## MgCd$_{3}$Te$_{4}$ (P$\bar{4}$3m)
r2SCAN results
energy of formation: -0.69 eV/atom

## Mg$_{3}$AuZn$_{2}$ (P4/mmm)
PET-OMat-S (machine-learned potential) results
energy of formation: -0.27 eV/atom

## Sr$_{4}$SnSiO$_{8}$ (F222)
mBEEF results
energy of formation: -2.91 eV/atom

## Pb$_{3}$Sn$_{3}$Se$_{2}$Te$_{4}$ (C2/m)
r²SCAN+rVV10+SOC results
remark: doubtful: it includes the strain energy of another functional's geometry
energy of formation: -0.38 eV/atom

## MoWCoNi$_{2}$Si$_{4}$ (Cm)
r2SCAN results
energy of formation: -0.07 eV/atom

## Mo$_{2}$O$_{2}$ICl$_{7}$ (P1)
r²SCAN+rVV10 results
energy of formation: -1.26 eV/atom

## Y$_{3}$Sn$_{3}$Ge (Cmcm)
PBEsol results
energy of formation: -0.76 eV/atom

## MnAg$_{6}$Pt$_{2}$ (Immm)
r2SCAN results
remark: doubtful: it includes the strain energy of another functional's geometry
energy of formation: -0.05 eV/atom

## Nb$_{2}$V$_{4}$MoMn (Cmmm)
SevenNet-0 (machine-learned potential) results
energy of formation: -0.08 eV/atom

## LaNiRuGe$_{2}$ (I$\bar{4}$m2)
LDA results
remark: doubtful: it includes the strain energy of another functional's geometry
energy of formation: -0.65 eV/atom

## Sr3ReO6 (I4/m)
PBEsol results
energy of formation: -2.50 eV/atom

## Mg2CdSe3 (C2/m)
r2SCAN results
energy of formation: -1.17 eV/atom

## Rb₂RuCl₄Br₂ (I4/mmm)
LDA results
energy of formation: -1.38 eV/atom

## Si$_{2}$Te$_{3}$ (P$\bar{3}$1m)
LDA results
energy of formation: 0.01 eV/atom
measured: Si2Te3 (P-31c): formation enthalpy -18.3 kcal/mol (mass spectrometry of vapour)

## TaPdTe$_{2}$ (P2$_{1}$/c)
PET-OMAD-S (machine-learned potential) results
remark: doubtful: it includes the strain energy of another functional's geometry
energy of formation: -0.36 eV/atom

## SnPt$_{3}$S$_{4}$Se$_{4}$ (Cm)
r²SCAN+D3(BJ) results
energy of formation: -0.48 eV/atom